{"formula": "Pt₂NiAgAl₆", "sg": "P3m1", "xc": "EAM (force field)", "remark": "without LO-TO splitting", "highest phonon wavenumber at q = 0 (without LO–TO splitting) [cm^-1]": 307}
{"formula": "VNb2S3Se3", "sg": "P3m1", "xc": "r2SCAN+D3(BJ)", "magnetic moment per atom [μ_B/atom]": 0.13}
{"formula": "RhPtNiGa", "sg": "F-43m", "case": "+2.25% biaxial strain in the (110) plane", "xc": "GGA-PBEsol", "mass per unit volume [g/cm3]": 13.16, "mean nearest-neighbor separation [Å]": 2.554, "min. Rh–1NN distance [Å]": 2.549, "longest center-to-vertex distance in the Rh coordination polyhedron [Å]": 2.642, "strain perpendicular to the (110) plane [%]": -2.134}
{"formula": "Ti₂MnIr₂CoAl₂", "sg": "P-4m2", "xc": "GGA-PBEsol", "minimum optical phonon frequency ω_min at the Γ point (imaginary modes negative) [cm^-1]": 125.8}
{"formula": "SrPbNb₄O₁₂", "sg": "P2/m", "xc": "r²SCAN", "V/N [Å3/atom]": 13.5}
{"formula": "Cu4P3S4", "sg": "P-1", "case": "-1.6% biaxial strain in the (001) plane", "xc": "GGA-PBEsol", "E_strain [meV per atom]": 3.103, "mean in-plane stress σ∥ (positive = tensile) [GPa]": -1.663}
{"formula": "CaMgHg₂Al₂", "sg": "P-3m1", "xc": "WC", "density of states N(E) averaged over approximately EF ± 0.2 eV [states/eV per atom]": 0.345}
{"formula": "NbVO₄", "sg": "Pmn2₁", "xc": "GGA-PBEsol", "V/N [Å3/atom]": 11.8}
{"formula": "SrIrNi", "sg": "Imma", "case": "-0.8% uniaxial strain along [100]", "xc": "r²SCAN", "length of lattice vector a [Å]": 5.205, "length of lattice vector b [Å]": 5.388, "c-axis length [Å]": 7.607, "mass per unit volume [g/cm3]": 10.54, "mean nearest-neighbor separation [Å]": 2.783, "min. Ni–1NN distance [Å]": 2.669}
{"formula": "Ag2UO4", "sg": "Cmmm", "xc": "GGA-PBEsol", "E_form [eV/atom]": -1.63}
{"formula": "MnFe₅Co₂", "sg": "I4/mmm", "xc": "WC", "magnetic moment per atom [μ_B/atom]": 2.08}
{"formula": "CaSn₂Te₃", "sg": "P-3m1", "case": "-2% biaxial strain in the (0001) plane", "xc": "LDA", "calculated direct gap Eg,dir [eV]": 0.459}